DFT results

cubic InAuSb (F4̄3m) (on the lattice of InNiSb) was studied in r²SCAN, where its mean distance to the nearest neighbour equals 2.695 Å and its mean distance from the Au site to its 8 nearest neighbours equals 2.695 Å.